First-principles data

With r²SCAN+rVV10, we obtain for KNa2Tl3Br6 (space group C2/m, #12) a hole mass along an axis tilted 16° from [10−1] of 0.52 m_e, a mh* along b of 1.7 m_e and a hole mass along an axis tilted 26° from [101] of 2.0 m_e. Calculations on LiMnPaO5 (space group C2/c, #15) with r²SCAN+U yield a hole mass along an axis tilted 14° from [101] of 1.6 m_e, a mh* along b of 3.0 m_e and a hole mass along an axis tilted 8° from [10−1] of 6.6 m_e. Calculations on MnN2F2 (space group C2/m, #12) with r²SCAN+rVV10 yield a mh* along b of 3.0 m_e and an effective mass of holes in the a direction of 3.1 m_e. Calculations on Eu6TeO12 (space group R-3) with r²SCAN yield a valence-band hole effective mass within the ab plane of 14 m_e and a c-axis hole mass mh,c of 3.0 m_e. Calculations on CoScF5 (space group C2/c) with r²SCAN+U yield an effective mass of holes in the a direction of 37 m_e. With r²SCAN+rVV10, we obtain for Sr6As2PN (space group P2_1/c, #14) a hole effective mass at 2° from the normal to the ab plane of 1.4 m_e, a mh* along b of 3.2 m_e and a hole effective mass at 2° from the a axis of 3.4 m_e. Calculations on CuMg2F6 (space group Cmce, #64) with r²SCAN yield a mh* along b of 13 m_e and a c-axis hole mass mh,c of 23 m_e. Calculations on Sr2AlRuO6 (space group R-3m, #166) with r²SCAN yield a valence-band hole effective mass within the ab plane of 3.5 m_e and a c-axis hole mass mh,c of 8.3 m_e.